Calculated properties

crystal & symmetry & case & method & remark & result \\
\hline
Pca2₁ Hf$_{0.5}$Zr$_{0.5}$O$_{2}$ with 18.8% Tb on cation sites, compensated by vacancies on 4.69% of O sites & - & 0 GPa, Hf$_{13}$Zr$_{13}$Tb$_{6}$O$_{61}$ quasirandom supercell, single configuration & r2SCAN meta-GGA & the polar phase is strongly distorted; a more distorted form of the stress-free polar phase is lower & mean static k value at fixed strain 25.4; static dielectric constant along the long a axis at fixed strain 21.7; constant-strain static dielectric constant, b-axis component 24.8; static dielectric constant along the polar c axis at fixed strain 29.8 \\
Os at the coincidence interface of Cu(111) with β-Si3N4(0001) & - & one solute atom per 0.50 nm², matched at 9:1 surface cells, rotated by 0°, Si3N4 strained by -0.3% and -0.3% & r2SCAN meta-GGA & this method missed its lab check; an idealized interface, with no sites tried inside the Si3N4; the conductor would break within itself first; the fracture surfaces are metastable & Rice-Wang ΔW$_{sep}$ per solute, solute retained on the cleaved Cu surface (< 0 embrittling) 0.49 eV; W$_{sep}$(segregated) − W$_{sep}$(clean), solute on the Cu free surface 0.16 J/m^2 \\
aluminum nitride (AlN) & - & substitutional Sr impurity at the Al site (Sr$_\text{Al}$), overall spin moment 2 μB when the defect charge is +1, 1 μB when it is 0 & DD-r2SCAN & from an extrapolated curve; such barriers missed their lab check, and real ones can be far lower & E$_{b}$,p (classical, CC diagram, q = 0 before capture) 0.07 eV \\
cluster of 2 Mg atoms on adsorbate-free tetragonal W$_{2}$N(001) isostructural with β-Mo$_{2}$N & - & most stable cluster geometry obtained, surface reaction not included & r2SCAN+rVV10 & this method missed its lab check; the slab's magnetism may be an artefact; a cluster changed between flat and heaped in this method; the heaped form may be barely stable, or a saddle; the surface is metastable, as it has a lower form & formation energy per atom with respect to bulk metal -0.52 eV; energy released per atom on forming the adsorbed cluster from free gas-phase atoms (positive if exothermic) 2.33 eV \\
shorted metal-ferroelectric-metal structure of Pca2_1 Hf$_{0.5}$Zr$_{0.5}$O$_{2}$(001) with Ti-terminated TiN(111) as top and bottom electrodes & - & 8 cation planes thick, ordered alloy, rock-salt TiN strained to fit the film, abrupt single-domain model, polarization counted from cubic fluorite, with 1 O added for each outermost cation at its top interface, at the bottom electrode & TASK on r2SCAN+rVV10 geometries & the same calculation in r2SCAN+rVV10 missed its lab check; a band edge is near the Fermi level in r2SCAN+rVV10, so carriers may spill into the film; electrons in the film probably pin an interface's barrier; includes any change in the interface's bonding & n-type SBH difference between polarization states (away from minus toward the electrode) 0.56 eV \\
second intermediate in the aqueous oxidation of the Ge-Sn bond of GeF3-SnH3 (a cluster model of GeSn) by HO2⁻ & - & 3 further explicit waters, etchant at 1 mol/L, multistep oxidation; at this point: adduct & ωB97M-V/SMD//B3LYP-D4 & - & Wiberg bond index (WBI) for the Ge-Sn bond to the departing group 0.85; charge of the central Ge in Knizia's intrinsic atomic orbital scheme 1.35 e; intrinsic atomic orbital (IAO) charge of the departing tin 0.49 e \\
shorted metal-ferroelectric-metal structure of Pca2_1 Hf$_{0.5}$Zr$_{0.5}$O$_{2}$(001) with O-terminated IrO$_{2}$(100) as top and bottom electrodes & - & 8 cation planes thick, ordered alloy, rutile IrO2 strained to fit the film, abrupt single-domain model, polarization counted from cubic fluorite, with 1/2 O removed and 1/2 F added for each outermost cation at its top interface, polarized away from the top interface & PBEsol on r2SCAN+rVV10 geometries & the same calculation in HSE06 missed its lab check & electron SBH at the interface on the tail side of the polarization vector 2.36 eV; electron SBH at the interface on the head side of the polarization vector 1.24 eV; hole barrier height for polarization directed away from the interface 1.66 eV; depth of the valence-band maximum below the electrode Fermi level (P toward the interface) 2.78 eV \\
two-step thermal ALD of molybdenum on Mo(110) (bis(methylbenzene)molybdenum, then H$_{2}$O) & - & doses: 10 Pa for 2 s then 100 Pa for 10 s, with 5 s purges & a mean-field microkinetic model on r2SCAN+rVV10//rev-vdW-DF2 (worse than guessing on published processes) & this model missed its lab check; the model has no sink for the precursor's carbon, so any that stays limits growth; saturation is unsure, as dense layers rebuild the surface; self-limited growth, with solid MoC favoured & net areal density of Mo atoms added per cycle at 400 °C 0.24 atoms/nm² \\
α-quartz SiO2(0001) with 9.7 geminal silanols per nm², then modified (OH replaced by Cl: 0.7 per nm²) & - & recoil ejection of SiCl(OH) from the surface, kick along the outward normal to the group SiCl(OH) as a whole, which has 2 Si-O bonds to the surface and whose Si lies 1.60 Å below the highest atom, 1.44 nm² cell at 0 K, one trajectory after a recoil of 21.83 eV, the departing fragment being the kicked atoms with any ligands that hung on them, less any that have broken away & r2SCAN molecular dynamics & - & kinetic energy of the departing fragment along the surface normal at t = 7.49 fs 19.12 eV; kinetic energy of the departing fragment along the surface normal at t = 15.15 fs 14.74 eV; kinetic energy of the departing fragment along the surface normal at t = 24.83 fs 9.97 eV; kinetic energy of the departing fragment along the surface normal at t = 35.63 fs 6.01 eV; kinetic energy of the departing fragment along the surface normal at t = 50.92 fs 3.95 eV; kinetic energy of the departing fragment along the surface normal at t = 68.92 fs 2.38 eV \\
4H-SiC & - & C antisite on the Si site adjacent to interstitial C (C$_\text{Si}$–C$_\text{i}$), 4H polytype, charge -1, spin 1/2, on the quasi-cubic site of Si, about Cs symmetry, nucleus: C with 3 C at 1.43 to 1.58 Å, part of the defect, 1.43 Å from the atom with the most spin & HSE06 hybrid DFT & - & principal ¹³C hyperfine coupling constant of smallest magnitude -18.1 MHz; intermediate-magnitude principal value of the ¹³C hyperfine tensor -18.2 MHz; largest-magnitude principal component of the carbon-13 HFC tensor -21.3 MHz; core-polarization contribution to the ¹³C isotropic hyperfine coupling constant 2.59 MHz \\
atomic O adlayer on the Co/Si-terminated CoSi(100) surface & - & oxygen coverage 5.1 nm⁻² & r2SCAN+rVV10 on rescaled rev-vdW-DF2 geometries & the same calculation in rev-vdW-DF2 missed its lab check on pure metals; the slab may have a lower magnetic state; the clean slab may be magnetic & per-O average adsorption energy relative to gaseous H$_{2}$O minus gaseous H$_{2}$, negative if exothermic -0.35 eV \\
gallium nitride (GaN) & - & substitutional Ge impurity at the Ga site adjacent to a substitutional Zn impurity at the Ga site (Ge$_\text{Ga}$–Zn$_\text{Ga}$), minimum-energy configuration at every charge state & HSE06 hybrid DFT & not checked against measurements & Ω$_{rel}$ at q = 0 0.4 Å3; rate of change of formation energy with (001) in-plane biaxial tensile strain at charge 0 -10 meV/%; rate of change of the formation energy with uniaxial-stress tensile strain along [100], q = 0, lowest value over orientations -8 meV/%; dE_f/dε for uniaxial stress ∥ [100] (ε > 0 in tension, q = 0, max. over orientations) -1 meV/% \\
oxidation of the Si–Sn bond in the SiGeSn cluster model SiH$_{2}$(OH)-SnH$_{3}$ by H$_{2}$O$_{2}$ in aqueous solution & - & with 3 extra water molecules treated explicitly, 1 mol L⁻¹ etchant, oxidation via a multistep mechanism & DLPNO-CCSD(T)/CBS//B3LYP-D4 plus ωB97M-V/SMD solvation & this method missed its lab check & base-10 logarithm of the per-bond Eyring rate in s⁻¹ at 25 °C and an etchant concentration of 1 mol L⁻¹ -2.9 \\
theta-Al$_{2}$O$_{3}$ & - & O vacancy adjacent to an O vacancy (V$_\text{O}$–V$_\text{O}$), charge +1, spin 1/2, on the O site with 3 Al at a mean 1.83 Å and the O site with 3 Al at a mean 1.79 Å, about C1 symmetry, nucleus: Al with 2 O at 1.78 to 1.81 Å, with the most spin & r2SCAN on HSE06 geometries & this charge is never the stable one & integrated spin magnetization in the atom's Voronoi volume 0.284 electrons \\
tetragonal (P42/nmc) ZrO2 with Ce on 12.5% of the cation sites, with the dopants filling adjacent cation planes in turn, normal to the polar phase's a axis & - & stress-free, Zr28Ce4O64 cell & DFT (PBEsol) & not checked against measurements & one third of the trace of the optical dielectric tensor 5.89 \\
(2×2)-O/Ir(111), 0.25 ML in fcc hollow sites & - & band of the Ru-C stretch of CH bonded to two C and Ru (mixed with the skeletal bend at C bonded to three C and Ru; skeletal bend at CH bonded to two C and Ru; 5 modes per cell) at the reacting site after the step Ru(EtCp)2 → C14H17Ru* + H* (Ru(EtCp)2 dissociates at a C-H bond of an ethyl's CH3), 1.0 nm² surface cell & DFT (PBEsol) & such values missed their lab check in r2SCAN+rVV10; the product may have lower forms & intensity-weighted band centre (harmonic) 405 1/cm \\
thermal ALD of Pt on Pt(111) from Pt(CH3)3Cp, then O2, then NH3 & - & doses: 10 Pa for 2 s then 100 Pa for 10 s then 100 Pa for 10 s, with 5 s purges & a mean-field microkinetic model on rev-vdW-DF2 (worse than guessing on published processes) & this model missed its lab check; the precursor already loosens a ligand as it lands; the model has no sink for the precursor's carbon, so any that stays limits growth; self-limited growth, with solid C favoured & net areal density of Pt atoms added per cycle at 200 °C 1.4 atoms/nm² \\
interstitial chlorine in amorphous indium gallium zinc oxide (In:Ga:Zn = 4:1:1) & - & at a site where it rests at charge -1 as a chloride ion, with Cl bonded to Zn at 2.40 Å, In at 2.55 Å, In at 2.78 Å, In at 2.98 Å, Fermi level at the conduction band minimum, against ½Cl2 & HISS & a learned potential made the glass; not checked against measurements; one site in one model; includes a lasting rearrangement of the glass & defect formation energy, q = -1 -0.39 eV \\
amorphous In-Ga oxide (In:Ga = 2:1) & - & Ga atom (bonded to 4 O; 3.96 Å from the defect) at an O vacancy (charge 0; the missing O was bonded to 4 In; nearest metals In at 1.8 Å, In at 1.9 Å, In at 2.4 Å, In at 2.5 Å and Ga at 3.5 Å) & LAK on r2SCAN geometries & such values missed their lab check; a learned potential made the glass & ⁷¹Ga QCC (C_Q) -24.4 MHz \\
the reaction SiH2Cl2* → SiHCl2* + H* on Ru/Si-terminated CsCl-type RuSi(110) precovered with 2.1 tmm per nm² & - & 0.97 nm² cell, tmm: trimethylenemethane & rev-vdW-DF2 & this method missed its lab check on clean surfaces' barriers; the surface itself rearranges; the layer rearranges into a higher form than its reference, and a lower one may exist & reverse activation barrier from the separately adsorbed products 0.76 eV; TS energy vs. gas-phase reactant -1.07 eV; change in transition-state energy from the clean surface, with both energies relative to the gas 0.33 eV \\
adsorbate-free β-Ga$_{2}$O$_{3}$(010) & - & surface Ga atom (bonded to 3 O, and to F of the adsorbate; 0.1 Å below the adsorbate-free surface's top heavy atom) beside reacted SiF4 (split into F3Si (on Ga and O) and F (on Ga)), adsorption density 0.73 nm⁻² & r2SCAN ΔSCF on r2SCAN+rVV10 geometries & its lab check passed, but had no case like this; the surface is metastable, as it has a lower form; its calibration, in a metal, may not carry over; other products may be lower & Ga 2p3/2 core-level binding energy (CLBE, from the surface's pre-adsorption vacuum level, aligned to one measured peak) 1123.26 eV \\
V_O near the nitrided SiO$_{2}$/polar-face 4H-SiC interface & - & 2.1 Å into the amorphous SiO2 from interface 1, the Si face, (0001), of 4H-SiC against nitrided SiO2, total charge 0, reaction: Si-Si + H2O → Si-OH + H-Si & HISS & one path at one site in one model; not checked against measurements & ΔE‡ (forward) 0.84 eV; activation energy of the reverse reaction 2.93 eV; reaction energy ΔE$_{r}$ (E$_{FS}$ − E$_{IS}$) -2.10 eV \\
cubic gallium arsenide (GaAs) & F-43m, No. 216 & Fe substituting for Ga at the (110) antiphase boundary, with an in-plane translation away from the ideal structure, q = 0 & r2SCAN meta-GGA & not checked against measurements; an electronic state is unsure; the guest's magnetic state differs between sites & segregation energy at the site closest to the fault plane (negative = bound) 0.121 eV \\
Si & - & Fe substitutional (Fe$_\text{Si}$), under the most favourable growth conditions for the dopant, Δμ_Fe = -0.84 eV and Δμ_Si = 0 eV relative to the elemental phases & r2SCAN with HSE06 band edges & a lower state may be missing; not checked against measurements & ΔE$_{f}$(q = +1) with the Fermi energy at the VBM 3.13 eV \\
amorphous In-Ga-Zn oxide (In:Ga:Zn = 1:4:1) & - & O atom (neighbours Ga at 1.83 Å (which has 5 O), Zn at 1.83 Å (4 O), Ga at 1.92 Å (3 O); 2.42 Å from the defect) at an O vacancy holding one H (charge -1; as H on metal; the missing O was bonded to 2 Ga and 1 Zn; nearest metals Ga at 1.5 Å, Ga at 1.5 Å, Zn at 2.1 Å, Zn at 3.5 Å and Zn at 3.6 Å) & LAK ΔSCF on r2SCAN geometries & not checked against measurements; a learned potential made the glass; metals trap two of the electrons, and in HSE06 such forms are almost never as stable as charge +1; without the cell's charged background, about 0.2 eV higher per unit of positive charge & O 1s core-level shift (CLS) from the mean O binding energy in the pristine film -0.55 eV \\
P42/nmc tetragonal ZrO$_{2}$, Ga on 12.5% of cation sites, compensating O vacancies on 3.12% of O sites & - & epitaxial constraint: polar phase (111), biaxial strain +2%, orientation of lowest energy for this phase, 1 SQS, Zr$_{28}$Ga$_{4}$O$_{62}$ & HSE06 on r2SCAN+rVV10 geometries & not checked against measurements; the polar phase is strongly distorted; the tetragonal cell is distorted, and is tetragonal only on average & HOMO offset relative to the polar Pca2_1 film, with levels aligned at the anions -0.03 eV; conduction band edge relative to that of the polar Pca21 film, with levels aligned at the anions 0.29 eV \\
indium nitride (InN) & - & substitutional Ti impurity at the In site (Ti$_\text{In}$), net charge +1 per defect, number density 1 x 10^20/cm^3, scattering by free charge carriers excluded & HSE06 (partly with r2SCAN force constants) + T-matrix and Boltzmann transport & the same calculation in r2SCAN missed its lab check on dopants that give free carriers; the defect's scattering is probably a little low; from a small supercell, whose images affect the defect strongly & average phonon-defect scattering rate at 0.5 THz due to force-constant changes only 0.0024 ns⁻¹; average phonon-defect scattering rate at 1 THz due to force-constant changes only 0.053 ns⁻¹; average phonon-defect scattering rate at 1.5 THz due to force-constant changes only 0.39 ns⁻¹; average phonon-defect scattering rate at 2 THz due to force-constant changes only 1.7 ns⁻¹; average phonon-defect scattering rate at 3 THz due to force-constant changes only 19 ns⁻¹; average phonon-defect scattering rate at 4 THz due to force-constant changes only 34 ns⁻¹ \\
h-BN & - & B antisite on the N site adjacent to a substitutional Be impurity at the B site (B$_\text{N}$–Be$_\text{B}$), at the measured lattice, charge 0, spin 1/2, about Cs symmetry, nucleus: B with 2 B at 1.59 Å, part of the defect and with the most spin & HSE06 hybrid DFT & in a test radical the isotropic part was over 25% off the all-electron value & isotropic ¹¹B hyperfine coupling constant 70.5 MHz; ¹¹B anisotropic hyperfine constant b (A∥ = a + 2b) 34.4 MHz \\
bare Rh(111) & - & C atom (in C3NiO3; bonded to O and Ni, and to Rh of the surface; one of 2 alike) of the adsorbed product of the step Ni(CO)4 → Ni(CO)3* + CO*, coverage 1.01 per nm² & PBEsol ΔSCF on r2SCAN+rVV10 geometries & not checked against measurements; the product may have lower forms & C 1s CLS with the bare substrate's work function added, vs. gaseous Ni(CO)$_{4}$ (C site bonded to O and Ni) -2.93 eV \\
(0001) face of wurtzite-structure ZnO after hydroxylation, carrying 5.6 OH bridges per nm² & - & O atom (in C4H13N2OSn; bonded to H and Sn, and to Zn of the surface; donating an H bond to O) of the adsorbed product of the step O-Sn(NMe2)3* + H2O → O-Sn(NMe2)2(OH)* + HNMe2 (earlier: Sn(NMe2)4 binds at O-H and loses NMe2 as HNMe2), adsorption density 0.92 nm⁻² & PBEsol ΔSCF on r2SCAN+rVV10 geometries & its lab check passed, but had no case like this; the slab has an unscreened polarization field; the slab's own field lowers the top's lines by roughly 0.2 eV against the substrate's; the product may have lower forms & O 1s core-level binding energy (CLBE, from the surface's pre-adsorption vacuum level, aligned to one measured peak) 534.30 eV; E$_{B}$(O 1s) − E$_{B}$(substrate O 1s) 0.77 eV \\
transition state of the gas-phase abstraction Rh(EtCp)(CO)2 + Br → Rh(cyclo[C(CHCH3)CHCHCHCH])(CO)2 + HBr & - & doublet-state reaction & ωB97X-D3(BJ) & - & imag. freq. (abs. value) 921 1/cm; net charge of the first reactant fragment from Hirshfeld population analysis 0.24 e; N$_{α}$ − N$_{β}$ on the first reactant fragment 0.72 \\
monoclinic (P21/c) HfO2 with Ba on 3.12% of the cation sites and Mo on 3.12% of the cation sites & - & stress-free, one quasi-random Hf30BaMoO64 cell & HSE06 on r2SCAN+rVV10 geometries & not checked against measurements & ΔE relative to the polar Pca2_1 phase -50.3 meV per formula unit \\